Simulation summary

La3Ir2In4 (P-6) was studied in r²SCAN, where its mean Bader charge (La) equals 1.40 e, its mean Bader charge (Ir) equals -1.66 e and its mean Bader charge (In) equals -0.22 e. Fr2NaCoH6 (P-3m1) was studied in r²SCAN, where its electron mass (in the ab plane) equals 0.68 m_e and its electron mass (along c) equals 0.62 m_e. Within r²SCAN+U+rVV10, KTl2NiBr6 (P21/c) is found to have a band centre from the Fermi level (filled shells, Ni 3d) of -3.85 eV, an electrons per atom (filled shells, Br 4p) of 5.4 and a band centre from the Fermi level (filled shells, Br 4p) of -1.94 eV. CeNd2PmN4 (P2/m) was studied in r²SCAN, where its nearest neighbours (Ce–N) equals 2.50 Å, its nearest neighbours (Pm–N) equals 2.54 Å and its nearest neighbours (Nd–N) equals 2.56 Å. CuAsP (P21/c) was studied in r²SCAN, where its electrons per atom (filled shells, Cu 3d) equals 9.7, its band centre from the valence band top (filled shells, Cu 3d) equals -2.75 eV, its electrons per atom (filled shells, As 4s) equals 1.7, its band centre from the valence band top (filled shells, As 4s) equals -11.33 eV, its electrons per atom (filled shells, As 4p) equals 3.6 and its band centre from the valence band top (filled shells, As 4p) equals -3.92 eV. NiPd3Si4 (P21/m) was studied in r²SCAN (remark: metallic, and in good metals electrons carry most of the heat), where its electronic thermal conductivity by Wiedemann Franz at 300 K equals 44 W/(m K), its bulk over shear modulus equals 2.39, its longitudinal sound speed equals 6.01 km/s, its transverse sound speed equals 3.11 km/s, its mean sound speed equals 3.49 km/s, its Debye temperature equals 430 K and its minimum lattice thermal conductivity equals 1.2 W/(m K). CaTiF5 (P21/c) was studied in r²SCAN+U, where its electron density of states mass equals 17 m_e, its effective density of conduction states at 300 K equals 1.7e+21 per cm³, its distance to the next conduction band of its spin equals 0.00 eV, its distance to the conduction bottom of the other spin equals 0.67 eV, its hole mass equals 20 m_e and its hole density of states mass equals 14 m_e. FeNi4 (Immm) was studied in r²SCAN, where its resistivity times mean free path along worst axis equals 11.1 ×10⁻¹⁶ Ω m² and its spin polarisation of current equals 62 %. Within r²SCAN, Nb4Mo3Re (Pmmm) is found to have a unscreened plasma energy of free electrons of 7.48 eV, a least unscreened plasma energy over polarisations of 7.07 eV, a lowest plasmon of 11.60 eV, a plasmonic quality −ε1/ε2 at 633 nm of 0.09, a sunlight absorbed by an opaque piece of 34 % and a daylight through a 10 nm film of 20 %. Within r²SCAN shifted to the HSE06 gap, CaSF (Cmce) is found to have a calculated onset above band gap of 0.89 eV, an onset of direct absorption at 10 per μm of 4.77 eV, a direct absorption at 589 nm of 0.00 per μm and an efficiency of an ideal solar cell 0.5 μm thick by direct absorption of 1.4 %. Within r²SCAN, Au2ZnSn (Pmmn) is found to have a field gradient Vzz (Zn) of -3.32 ×10²¹ V/m², a field gradient's asymmetry (Zn) of 0.74, a quadrupole coupling size (Zn) of 9.78 MHz, a highest NQR line (Zn) of 2.70 MHz, a field gradient Vzz (Sn) of 8.91 ×10²¹ V/m² and a field gradient's asymmetry (Sn) of 0.17. Within r²SCAN, CaLa2O4 (Fd-3m) is found to have an electrons per atom (filled shells, La 5d) of 1.2, a band centre from the valence band top (filled shells, La 5d) of -1.45 eV, an electrons per atom (filled shells, La 4f) of 0.2, a band centre from the valence band top (filled shells, La 4f) of -0.65 eV, an electrons per atom (filled shells, O 2p) of 4.9 and a band centre from the valence band top (filled shells, O 2p) of -0.97 eV. Na3Pm2BiTe6 (C2/m) was studied in r²SCAN+rVV10, where its hole mass (at 10° from the normal to the ab plane) equals 0.99 m_e, its hole mass (at 10° from a) equals 1.2 m_e and its hole mass (along b) equals 1.5 m_e. Pt5Au (C2/m) was studied in r²SCAN, where its mean Bader charge (Pt) equals -0.01 e and its mean Bader charge (Au) equals 0.04 e. NiRh5Al6 (Immm) was studied in r²SCAN, where its volume equals 13.0 Å³ per atom. NdGa2 (P6/mmm) was studied in r²SCAN, where its absorption of a small sphere in water (400 to 700 nm) equals 13 μm²/μm³ and its absorption of a small sphere in water (700 to 1350 nm) equals 6.6 μm²/μm³. Within r²SCAN+rVV10, C14H14Cl2CuN2 (P-1) is found to have a hole mass (at 4° from [1−10]) of 1.7 m_e, a hole mass (at 9° from the normal to the ab plane) of 20 m_e and a hole mass (at 14° from [110]) of 38 m_e. CaRh3GaGe (P-6m2) was studied in r²SCAN, where its electrons per atom (filled shells, Rh 4d) equals 8.5, its band centre from the Fermi level (filled shells, Rh 4d) equals -2.31 eV, its electrons per atom (filled shells, Ga 4s) equals 1.2, its band centre from the Fermi level (filled shells, Ga 4s) equals -6.99 eV, its electrons per atom (filled shells, Ga 4p) equals 2.2 and its band centre from the Fermi level (filled shells, Ga 4p) equals -3.21 eV. Within r²SCAN, CaAu9Bi2 (R-3m) is found to have a mean Bader basin volume (Ca) of 14.9 Å³, a mean Bader basin volume (Au) of 21.0 Å³ and a mean Bader basin volume (Bi) of 25.1 Å³. Within r²SCAN, Sr2Rh4AgSn3 (P-4m2) is found to have a resistivity times mean free path along worst axis of 34.2 ×10⁻¹⁶ Ω m². Ca4Sn2N (I41/amd) was studied in r²SCAN, where its field gradient Vzz (Sn) equals -24.2 ×10²¹ V/m², its field gradient's asymmetry (Sn) equals 0.10, its field gradient Vzz (N) equals -0.25 ×10²¹ V/m², its field gradient's asymmetry (N) equals 0.00, its quadrupole coupling size (N) equals 0.123 MHz and its highest NQR line (N) equals 0.093 MHz. Ni5Si3 (P63/mcm) was studied in r²SCAN (remark: metallic, and in good metals electrons carry most of the heat), where its bulk over shear modulus equals 2.86, its longitudinal sound speed equals 6.25 km/s, its transverse sound speed equals 3.05 km/s, its mean sound speed equals 3.43 km/s, its Debye temperature equals 457 K and its minimum lattice thermal conductivity equals 1.4 W/(m K). Within r²SCAN+rVV10, YbPb2P2 (R-3m) is found to have an interband ε2 (0.5 eV) of 14, an interband ε2 (0.75 eV) of 26, an interband ε2 (1 eV) of 14, an interband ε2 (1.25 eV) of 5.1, an interband ε2 (1.5 eV) of 5.6 and an interband ε2 (2 eV) of 11. Within r²SCAN, YAuAl4 (Cmcm) is found to have a mean Bader charge (Y) of 1.51 e, a mean Bader charge (Au) of -3.67 e and a mean Bader charge (Al) of 0.54 e.